Simulation summary

W$_{60}$Si$_{15}$C$_{25}$ in amorphous form, melt-quench model; DFT (PBEsol) (remark: a learned potential made the glass); shortest distance from Si to the nearest Si 2.31 Å; shortest distance from Si to the nearest C 1.92 Å; shortest distance from Si to the nearest W 2.36 Å; shortest distance from C to the nearest C 2.49 Å; shortest distance from C to the nearest W 1.98 Å; shortest distance from W to the nearest W 2.53 Å